r2SCAN run on amorphous phase of In-Ga-Zn-O with 4:1:1 cation stoichiometry, O atom (bonded to 2 In and 1 Ga; 2.10 Å from the defect) at interstitial H (charge -1; as a hydroxyl; nearest metals Zn at 2.4 Å, In at 2.7 Å, In at 3.1 Å, Ga at 3.1 Å and Ga at 3.2 Å) (remark: not checked against measurements; a learned potential made the glass; it may ionize in a larger cell; metals trap two of the electrons, and in HSE06 such forms are almost never as stable as charge +1; includes a lasting rearrangement of the glass; without the cell's charged background, about 0.2 eV higher per unit of positive charge; with the core hole its sign may differ) finished: O 1s BE shift (initial state only) vs. mean O BE of the defect-free film = 0.29 eV, initial-state O 1s core-level binding energy shift relative to the same atom in the defect-free structure = 0.21 eV
r2SCAN run on amorphous phase of In-Ga-Zn-O with 4:2:3 cation stoichiometry, O atom (bonded to 3 In; 3.66 Å from the defect) at an O vacancy with one H 2.7 Å away (charge -1; as H on metal; the missing O was bonded to 1 In, 1 Ga and 1 Zn; the metals nearest to the vacant site are Zn at 1.8 Å, In at 1.8 Å, In at 2.8 Å, In at 2.9 Å and Ga at 3.1 Å) (remark: not checked against measurements; a learned potential made the glass; metals trap two of the electrons, and in HSE06 such forms are almost never as stable as charge +1; without the cell's charged background, about 0.2 eV higher per unit of positive charge; with the core hole its sign may differ) finished: O 1s BE shift (initial state only) vs. mean O BE of the defect-free film = -0.64 eV, initial-state O 1s core-level binding energy shift relative to the same atom in the defect-free structure = -0.27 eV
r2SCAN run on amorphous Ga-Zn-O with Ga:Zn = 1:1, O atom (bonded to 2 Ga and 1 Zn; 2.88 Å from the defect) at an O vacancy holding one H (charge -1; as H on metal; the missing O was bonded to 2 Ga and 1 Zn; nearest metals Ga at 1.2 Å, Ga at 1.8 Å, Zn at 2.1 Å, Ga at 3.4 Å and Ga at 3.7 Å) (remark: not checked against measurements; a learned potential made the glass; metals trap two of the electrons; without the cell's charged background, about 0.2 eV higher per unit of positive charge; with the core hole its sign may differ) finished: O 1s BE shift (initial state only) vs. mean O BE of the defect-free film = -0.05 eV, initial-state O 1s core-level binding energy shift relative to the same atom in the defect-free structure = -0.23 eV
r2SCAN run on amorphous phase of In-Ga-Zn-O with 5:1:6 cation stoichiometry, O atom (bonded to 1 In, 1 Ga and 1 Zn; 3.25 Å from the defect) at an O vacancy holding two H (charge 0; as one H on metal and a hydroxyl; the missing O was bonded to 2 In and 1 Ga; nearest metals Ga at 1.9 Å, In at 2.3 Å, In at 2.5 Å, Zn at 3.2 Å and Zn at 3.8 Å) (remark: not checked against measurements; a learned potential made the glass; it may ionize in a larger cell; with the core hole its sign may differ) finished: O 1s BE shift (initial state only) vs. mean O BE of the defect-free film = -0.26 eV, initial-state O 1s core-level binding energy shift relative to the same atom in the defect-free structure = -0.07 eV
r2SCAN run on amorphous phase of In-Ga-Zn-O with 3:2:1 cation stoichiometry, O atom (bonded to 1 In, 2 Ga and 1 Zn; 2.46 Å from the defect) at an O vacancy holding one H (charge -1; as H on metal; the missing O was bonded to 2 In, 1 Ga and 1 Zn; nearest metals Zn at 1.8 Å, Ga at 2.0 Å, In at 2.2 Å, In at 2.6 Å and In at 3.3 Å) (remark: not checked against measurements; a learned potential made the glass; it may ionize in a larger cell; metals trap two of the electrons, and in HSE06 such forms are almost never as stable as charge +1; includes a lasting rearrangement of the glass; without the cell's charged background, about 0.2 eV higher per unit of positive charge; with the core hole its sign may differ) finished: O 1s BE shift (initial state only) vs. mean O BE of the defect-free film = 0.33 eV, initial-state O 1s core-level binding energy shift relative to the same atom in the defect-free structure = 0.24 eV
r2SCAN run on amorphous Ga-Zn-O with Ga:Zn = 1:5, O atom (bonded to 4 Zn; 3.81 Å from the defect) at an O vacancy (charge +2; the missing O was bonded to 1 Ga and 3 Zn; nearest metals Zn at 1.8 Å, Zn at 2.1 Å, Zn at 2.3 Å, Ga at 2.5 Å and Zn at 3.2 Å) (remark: not checked against measurements; a learned potential made the glass; without the cell's charged background, about 0.2 eV higher per unit of positive charge; with the core hole its sign may differ) finished: O 1s BE shift (initial state only) vs. mean O BE of the defect-free film = 0.12 eV, initial-state O 1s core-level binding energy shift relative to the same atom in the defect-free structure = 0.13 eV
r2SCAN run on Ga2O3 in the amorphous state, O atom (bonded to 3 Ga; 2.28 Å from the defect) at interstitial H (charge -1; as a hydroxyl; nearest metals Ga at 2.3 Å, Ga at 2.3 Å, Ga at 2.4 Å, Ga at 2.5 Å and Ga at 2.9 Å) (remark: not checked against measurements; a learned potential made the glass; metals trap two of the electrons; includes a lasting rearrangement of the glass; without the cell's charged background, about 0.2 eV higher per unit of positive charge; with the core hole its sign may differ) finished: O 1s BE shift (initial state only) vs. mean O BE of the defect-free film = 0.44 eV, initial-state O 1s core-level binding energy shift relative to the same atom in the defect-free structure = 0.04 eV
r2SCAN run on amorphous In-Zn oxide (In:Zn = 1:1), O atom (bonded to 1 In and 3 Zn; 3.43 Å from the defect) (the lower in shift of 2 such) at an O vacancy holding one H (charge -1; as H on metal; the missing O was bonded to 1 In and 2 Zn; nearest metals Zn at 1.7 Å, In at 1.9 Å, Zn at 2.0 Å, Zn at 3.1 Å and Zn at 3.4 Å) (remark: not checked against measurements; a learned potential made the glass; it may ionize in a larger cell; metals trap two of the electrons, and in HSE06 such forms are almost never as stable as charge +1; without the cell's charged background, about 0.2 eV higher per unit of positive charge; with the core hole its sign may differ) finished: O 1s BE shift (initial state only) vs. mean O BE of the defect-free film = -0.16 eV, initial-state O 1s core-level binding energy shift relative to the same atom in the defect-free structure = -0.16 eV
r2SCAN run on amorphous phase of In-Ga-Zn-O with 10:1:1 cation stoichiometry, O atom (neighbours In at 2.07 Å (which has 5 O), In at 2.19 Å (5 O), In at 2.29 Å (5 O), In at 2.43 Å (6 O); 3.05 Å from the defect) at an O vacancy with one H 3.1 Å away (charge -1; as H on metal; the missing O was bonded to 4 In; the metals nearest to the vacant site are In at 1.7 Å, In at 1.9 Å, In at 2.2 Å, In at 3.1 Å and In at 3.7 Å) (remark: not checked against measurements; a learned potential made the glass; it may ionize in a larger cell; metals trap two of the electrons, and in HSE06 such forms are almost never as stable as charge +1; without the cell's charged background, about 0.2 eV higher per unit of positive charge; with the core hole its sign may differ) finished: O 1s BE shift (initial state only) vs. mean O BE of the defect-free film = 0.31 eV, initial-state O 1s core-level binding energy shift relative to the same atom in the defect-free structure = -0.42 eV
r2SCAN run on amorphous phase of In-Ga-Zn-O with 2:3:1 cation stoichiometry, O atom (bonded to 1 In, 1 Ga and 1 Zn; 2.66 Å from the defect) at an O vacancy with one H 6.0 Å away (charge -1; as H on metal; the missing O was bonded to 1 In and 2 Ga; the metals nearest to the vacant site are In at 2.0 Å, Zn at 2.3 Å, Ga at 2.5 Å, Ga at 3.0 Å and In at 3.1 Å) (remark: not checked against measurements; a learned potential made the glass; it may ionize in a larger cell; metals trap two of the electrons, and in HSE06 such forms are almost never as stable as charge +1; without the cell's charged background, about 0.2 eV higher per unit of positive charge; with the core hole its sign may differ) finished: O 1s BE shift (initial state only) vs. mean O BE of the defect-free film = -0.82 eV, initial-state O 1s core-level binding energy shift relative to the same atom in the defect-free structure = -0.03 eV
r2SCAN run on amorphous In-Ga-O with In:Ga = 3:1, O atom (bonded to 3 In; 3.06 Å from the defect) at an O vacancy holding one H (charge +1; as H on metal; the missing O was bonded to 3 In and 1 Ga; nearest metals In at 2.1 Å, Ga at 2.2 Å, In at 2.2 Å, In at 2.5 Å and In at 3.4 Å) (remark: not checked against measurements; a learned potential made the glass; without the cell's charged background, about 0.2 eV higher per unit of positive charge; with the core hole its sign may differ) finished: O 1s BE shift (initial state only) vs. mean O BE of the defect-free film = -0.52 eV, initial-state O 1s core-level binding energy shift relative to the same atom in the defect-free structure = 0.21 eV
r2SCAN run on amorphous In-Zn-O with In:Zn = 1:2, O atom (bonded to 2 In and 1 Zn; 3.22 Å from the defect) at an O vacancy holding one H (charge -1; as H on metal; the missing O was bonded to 3 In and 1 Zn; nearest metals In at 2.2 Å, In at 2.2 Å, Zn at 2.3 Å, In at 2.3 Å and In at 3.1 Å) (remark: not checked against measurements; a learned potential made the glass; it may ionize in a larger cell; metals trap two of the electrons, and in HSE06 such forms are almost never as stable as charge +1; without the cell's charged background, about 0.2 eV higher per unit of positive charge; with the core hole its sign may differ) finished: O 1s BE shift (initial state only) vs. mean O BE of the defect-free film = -0.26 eV, initial-state O 1s core-level binding energy shift relative to the same atom in the defect-free structure = 0.08 eV